crystal, symmetry, case, method, result
Mg4Ta3TiN8, R-3m, "C substituting for N (next to 3 Mg, 2 Ta and 1 Ti), 1 in 16", PBEsol, density of states within about 0.4 eV of the Fermi level 0.255 states/eV per atom
A15 trichromium silicide, -, "tantalum on the chromium site (TaCr), 1 of 24 replaced", r2SCAN+rVV10, density of states within about 0.4 eV of the Fermi level 0.631 states/eV per atom
HfNi2B2, I4/mmm, -, HSE06, density of states within about 0.4 eV of the Fermi level 0.357 states/eV per atom
Y2RuNi3P4, P-4m2, "neutral P interstitial, 30-atom cell", HSE06, density of states within about 0.4 eV of the Fermi level 0.303 states/eV per atom
ordered MoVSe3.5Te0.5, Cm, "neutral selenium-site vacancy (v_Se) (site 6 of 7), cell size N_atoms = 24", vdW-DF2, density of states within about 0.4 eV of the Fermi level 0.340 states/eV per atom; net spin moment of the cell 0.003 μB; largest spin moment on one atom 0.004 μB
In3Se2S2, R3m, "nitrogen on the sulfur site (NS) (site 1 of 2), 1 of 8 replaced", HSE06, density of states within about 0.4 eV of the Fermi level 0.129 states/eV per atom
Sc4GeN3, P63/mmc, -, v2-sregTM, density of states within about 0.4 eV of the Fermi level 0.186 states/eV per atom
Ca2CuO3 (dicalcium cuprate), Immm, "magnesium on the copper site (MgCu), 1 of 5 replaced", SOGGA, density of states within about 0.4 eV of the Fermi level 0.131 states/eV per atom
FeNb2S6, -, 2D sheet, MS-B86bl, density of states within about 0.4 eV of the Fermi level 0.189 states/eV per atom; spin polarisation near the Fermi level -26.20 %; largest spin moment on one atom 2.295 μB
YPd2Sn, P63/mmc, -, SG4, density of states within about 0.4 eV of the Fermi level 0.500 states/eV per atom
LaY4Al5, P4/mmm, "neutral Y vacancy (site 2 of 2), 40-atom cell", r2SCAN, density of states within about 0.4 eV of the Fermi level 0.511 states/eV per atom
Ti5Ta5Si6, Amm2, "neutral tantalum-site vacancy (VTa) (next to 5 Si, 6 Ta and 4 Ti), cell size N_atoms = 32", HSE06, density of states within about 0.4 eV of the Fermi level 0.475 states/eV per atom